With r2SCAN+rVV10, we obtain for the reaction O-SiMe2(NMe2)* + NH2 → O-SiMe(NMe2)(CH2)* + NH3 (hydrogen abstraction by a radical; following O-H* + SiMe2(NMe2)2 → O-SiMe2(NMe2)* + HNMe2; the grafted Si is bonded to one O of the surface) on SiO2(101) surface (α-cristobalite) bearing 4.9 OH/nm² as single silanols (A = 1.63 nm² per surface cell) (remark: not checked against measurements; depends on whether the radical takes a hydrogen bond) a surface reaction barrier from the adsorbed reactant, E_act of 0.36 eV, an apparent activation energy (TS relative to the separated reactants) of 0.15 eV and a reverse reaction barrier relative to the adsorbed product state of 0.57 eV. With HSE06-D3(BJ)//r2SCAN+rVV10 with a ωB97M-V cluster correction, we obtain for the etch step (*Si)2(*SiH)Si(OCH3) + H2O(g) → (*Si)2Si(OCH3)(OH) + *SiH2 (H2O breaking the Si-Si dimer bond) on H-terminated Si(100)-(2×1) (one H per dimer atom) (simulation cell of 1.18 nm²) (remark: r2SCAN+rVV10 missed its lab check on barriers) an E(TS) − E(adsorbed reactants) of 1.40 eV, an E(TS) − E(separated reactants) of 1.09 eV and a reverse barrier height of 2.21 eV.